First-principles data

Formula & Space group & Case & Method & Remark & Result \\
\hline
Cu3HfTi & P4/nmm & (100) surface, 9.5 Å thick film & r²SCAN & - & mean nearest-neighbour (NN) spacing 2.571 Å; separation of the film's two opposite outermost atomic planes 8.050 Å; closest atom–atom distance 2.496 Å \\
LiLa2FeO6 & R-3 & Cr substituting for Fe, 1 in 4 & r²SCAN & not the ground state & lattice parameter a 5.457 Å; length of lattice vector c 13.10 Å; ⟨dNN⟩ (dopant site, 6-fold coordination) 1.855 Å; lattice volume change on a per-atom basis 0.400 % \\
LuCr4Al8 & I4/mmm & neutral Cr vacancy, 26-atom cell & PBEsol & doubtful & electronic DOS in a window of about ±0.4 eV centered on the Fermi energy 0.704 states/eV per atom; spin polarisation of the electronic states near the Fermi level -7.96 %; total spin moment per cell 3.195 μB; maximum local spin moment 1.661 μB \\
chalcopyrite AlCuSe2 & I-42d & As_Cu center, 1/10 substitution & r2SCAN+D3(BJ)-ATM+SOC & doubtful: it includes the strain energy of another functional's geometry & energy of substitution 2.66 eV \\
ScGaO3 & R3 & - & DSH & - & theoretical largest energy gap near the Fermi level 7.095 eV; theoretical E_gap (HOMO-LUMO) 7.095 eV \\
H6SrTe & C2/m & - & SevenNet-0 (machine-learned potential) & - & V/N 22.1 Å3/atom \\
Ca3Ge2S8Sr & C2 & - & PET-OMat-S (machine-learned potential) & - & GH 20.32 GPa; aggregate Young's modulus Y (VRH) 52.58 GPa; maximum phonon frequency at Γ (simulation cell) 387.7 cm^-1; energy of mixing ΔE_mix (reference states: Ca2GeS4 and Sr2GeS4, both in space group Fddd) 2.523 meV/atom; Poisson's ratio (Hill) 0.294; longitudinal wave velocity of the polycrystalline aggregate 5.015 km/s \\
Ag3Cu2 & R-3m & Fe_Cu center (next to 3 Ag and 9 Cu), 1/16 substitution & PBEsol & - & electronic DOS in a window of about ±0.4 eV centered on the Fermi energy 0.357 states/eV per atom; spin polarisation of the electronic states near the Fermi level -20.10 %; total spin moment per cell 2.684 μB; maximum local spin moment 2.846 μB \\
InMg2NaSe4 & I-42m & (100) surface, 15.6 Å thick film & HSE06 & - & theoretical lowest direct band-gap energy E_dir 2.106 eV \\
L12 MnPt3 & Pm-3m & (311) surface, 5.8 Å film & PBEsol & - & electronic DOS in a window of about ±0.2 eV centered on the Fermi energy 1.065 states/eV per atom; spin polarisation of the electronic states near the Fermi level 15.27 %; maximum local spin moment 3.996 μB \\
HfPtSr & P4/nmm & (100) surface, 9.3 Å thick film & MS0 & - & electron work function 3.03 eV \\
Ga5HfIr & P4/mmm & - & r²SCAN & - & lattice parameter a 4.218 Å; length of lattice vector c 6.622 Å \\